Simulation summary

We ran r²SCAN on the GeSe2O6(0 1 1) surface (P21/c) (outermost layer O, subsurface Se and O) and found that its surface energy is 0.56 J/m2. When the InSiO3(10-11) surface (P-31m) (outermost layer O, subsurface O and In) is calculated with r²SCAN, the surface energy is 1.06 J/m2. When the C2H8Br3CuNO(0 1 1) surface (P-1) (outermost layer Cu, subsurface OH) is calculated with r²SCAN+rVV10, the surface energy is 0.30 J/m2. When the RuYSi(1 0 1) surface (Pnma) (outermost layer Y, subsurface YSi) is calculated with r²SCAN, the surface energy is 1.26 J/m2. We ran r²SCAN on the MoSb2S(0 0 1) surface (C2/m) (outermost layer Sb, subsurface Sb and Mo) and found that its surface energy is 0.80 J/m2. When the (110) surface of V (Im-3m) (ending in V over V) is calculated with r²SCAN, the surface energy is 2.65 J/m2. Experiment gives V (bcc, Im-3m) a mean surface energy of 2.5 J/m². When the (111) surface of antiperovskite Mn3CuN (Pm-3m) (ending in half a plane of N over Mn3Cu) is calculated with r²SCAN, the surface energy is 1.93 J/m2. When the GaBa3S4Br(1 0 0) surface (Pnma) (outermost layer Br, subsurface S) is calculated with r²SCAN+rVV10, the surface energy is 0.75 J/m2. We ran r²SCAN on the Nb2Mg3O8(1 1 0) surface (Cmce) (outermost layer O, subsurface a half layer of O and MgNbO) and found that its surface energy is 1.08 J/m2. We ran r²SCAN on the PdSi3P4(1 0 2) surface (I-42m) (outermost layer PdSi3P4, subsurface PdSi3P4) and found that its surface energy is 0.62 J/m2. We ran r²SCAN on the AuPt2Sc3(1 0 0) surface (P4/mmm) (outermost layer a half layer of Pt2Au, subsurface 3 Sc) and found that its surface energy is 1.56 J/m2. We ran r²SCAN+rVV10 on the HfMgBa2Se5(1 0 0) surface (Cmc21) (outermost layer HfMgBa2Se5, subsurface HfMgBa2Se5) and found that its surface energy is 0.69 J/m2. When the In4La3Ge(1 0 0) surface (I4/mcm) (outermost layer La, subsurface 2 In) is calculated with r²SCAN, the surface energy is 0.89 J/m2. When the marcasite-type ruthenium diantimonide(1 1 0) surface (outermost layer Sb, subsurface Sb and 2 Ru) is calculated with r²SCAN, the surface energy is 1.28 J/m2. When the (100) surface of TaNbSi2As2 (P4mm) (ending in half a plane of TaSiAs over NbSiAs) is calculated with r²SCAN, the surface energy is 2.07 J/m2. When the (001) surface of Rb2CuBr3 (Pnma) (ending in Rb over Br) is calculated with r²SCAN+rVV10, the surface energy is 0.30 J/m2. We ran r²SCAN on the L12 Ni3Fe(1 1 0) surface (Pm-3m) (outermost layer a half layer of Ni, subsurface FeNi) and found that its surface energy is 2.68 J/m2. When the (10-1) surface of Ti3CO3 (P21/m) (ending in O over O and 3 Ti) is calculated with r²SCAN, the surface energy is 1.55 J/m2. When the AlCu(0 0 1) surface (C2/m) (outermost layer Al, subsurface Cu) is calculated with r²SCAN, the surface energy is 1.17 J/m2. When the (100) surface of Ga2Ge2O7 (P21/c) (ending in O over Ga) is calculated with r²SCAN, the surface energy is 0.59 J/m2. We ran r²SCAN+rVV10 on the Bi3Ba2(1 0 1) surface (Immm) (outermost layer a half layer of Bi, subsurface Ba) and found that its surface energy is 0.54 J/m2. We ran r²SCAN on the 2H beta-copper(I) thiocyanate(11-20) surface (outermost layer CuSCN, subsurface CuSCN) and found that its surface energy is 0.11 J/m2. We ran r²SCAN on the olivine-type ZnTm2S4(1 1 0) surface (outermost layer 2 S, subsurface ZnS2) and found that its surface energy is 0.83 J/m2. When the FeNa2KO3(0 0 1) surface (Pnma) (outermost layer 2 Na, subsurface O) is calculated with r²SCAN+U, the surface energy is 1.01 J/m2. When the (100) surface of Mg3HgTe4 (P-43m) (ending in half a plane of Mg over 2 Te) is calculated with r²SCAN+rVV10, the surface energy is 0.57 J/m2. We ran r²SCAN on the manganese carbodiimide(10-14) surface (R-3m) (outermost layer N, subsurface MnC) and found that its surface energy is 0.86 J/m2. When the Ir3MnBa2O12(11-20) surface (R-3m) (outermost layer a half layer of O, subsurface a half layer of Ir, a half layer of O and Ba2MnIrO4) is calculated with r²SCAN, the surface energy is 1.16 J/m2. We ran r²SCAN on the IrY6O12(11-20) surface (R-3) (outermost layer Y, subsurface O) and found that its surface energy is 1.36 J/m2. When the GST124(1 1 0) surface (Pbam) (outermost layer Sb, subsurface 2 Te) is calculated with r²SCAN+rVV10, the surface energy is 0.20 J/m2. When the InAuO2(01-15) surface (R-3m) (outermost layer a half layer of Au, subsurface O) is calculated with r²SCAN, the surface energy is 1.02 J/m2. When the Ga2NiLa5(1 0 0) surface (Pbam) (outermost layer La, subsurface La and Ga) is calculated with r²SCAN, the surface energy is 0.80 J/m2. We ran r²SCAN on the copper(II) hexafluorozirconate(1 0 0) surface (P-1) (outermost layer a half layer of Cu, subsurface F) and found that its surface energy is 0.38 J/m2.